C12H11Cl2HgNOS (space group No. 2) / r²SCAN+rVV10 / size of the O NMR quadrupolar coupling CQ 15.6 MHz / highest ν_NQR(O) 4.50 MHz / sulfur electric field gradient (Vzz) -20.5 ×10²¹ V/m² / quadrupole asymmetry parameter for sulfur 0.85 / size of the S NMR quadrupolar coupling CQ 34.4 MHz / highest ν_NQR(S) 19.2 MHz
CaY2SnO6 (space group R3) / r2SCAN / ΔEf -3.13 eV per atom
CsSe4Tb (space group No. 125) / r²SCAN+rVV10 / ΔEf -1.39 eV per atom
Fr2NbO4Tl (space group No. 82) / r2SCAN / hole eff. mass (ab plane) 5.3 mₑ / mh* along c 9.0 mₑ
ClOV (space group No. 59) / r²SCAN+U+rVV10 / Pugh's ratio B/G 1.52 / longitudinal elastic wave velocity (vl) 4.92 km s⁻¹ / shear wave velocity 2.91 km s⁻¹ / average speed of sound 3.22 km s⁻¹ / θ_Debye 378 K / amorphous limit of the lattice thermal conductivity 0.93 W m⁻¹ K⁻¹
S7UY4 (space group No. 8) / r2SCAN / magnetic moment per atom 0.00 μB per atom
CaCrLaMoO6 (space group No. 7) / r²SCAN+U / Js 0.097 T
Cu2Ge2Nd (space group No. 139) / r2SCAN / interband ε2 averaged over 800–2500 nm 21